1. Rb3Pu2ZrSe6 [C2/m]: r²SCAN+rVV10 mean Rb Bader volume 28.1 Å3, mean Pu Bader volume 22.3 Å3, mean Zr Bader volume 14.6 Å3, mean Se Bader volume 36.4 Å3
2. Ti2Rh9Pd [P4/mmm]: r2SCAN mean Ti Bader volume 8.8 Å3, mean Rh Bader volume 15.1 Å3, mean Pd Bader volume 14.1 Å3
3. LaScAs [P4/nmm]: r²SCAN+rVV10 mean La Bader volume 27.0 Å3, mean Sc Bader volume 14.4 Å3, mean As Bader volume 32.9 Å3
4. Ca2HfVO6 [C2/m]: r²SCAN+U mean Ca Bader volume 11.8 Å3, mean Hf Bader volume 9.7 Å3, mean V Bader volume 6.7 Å3, mean O Bader volume 13.0 Å3
5. Li2CaNpCl8 [P-1]: r²SCAN+U mean Li Bader volume 3.7 Å3, mean Ca Bader volume 13.6 Å3, mean Np Bader volume 18.5 Å3, mean Cl Bader volume 35.7 Å3
6. Y4Al2P [C2/m]: r2SCAN mean Y Bader volume 19.2 Å3, mean Al Bader volume 37.0 Å3, mean P Bader volume 31.4 Å3
7. Mg2TiTa2O8 [C2/c]: r²SCAN+U mean Mg Bader volume 4.7 Å3, mean Ti Bader volume 10.2 Å3, mean Ta Bader volume 9.4 Å3, mean O Bader volume 13.8 Å3
8. Na3La2CeS6 [C2/m]: r²SCAN+rVV10 mean Na Bader volume 9.6 Å3, mean La Bader volume 21.0 Å3, mean Ce Bader volume 20.3 Å3, mean S Bader volume 34.6 Å3
9. BaIr2In9 [P6/mmm]: r2SCAN mean Ba Bader volume 31.6 Å3, mean Ir Bader volume 23.5 Å3, mean In Bader volume 24.4 Å3
10. TiTa(PO4)3 [R3c]: r2SCAN mean Ti Bader volume 6.7 Å3, mean Ta Bader volume 8.9 Å3, mean P Bader volume 2.8 Å3, mean O Bader volume 16.3 Å3
11. Y2CuSi [P21/m]: r2SCAN mean Y Bader volume 17.6 Å3, mean Cu Bader volume 23.6 Å3, mean Si Bader volume 29.4 Å3
12. TlRu(SO4)2 [C2/m]: r2SCAN mean Tl Bader volume 30.6 Å3, mean Ru Bader volume 11.9 Å3, mean S Bader volume 3.7 Å3, mean O Bader volume 14.7 Å3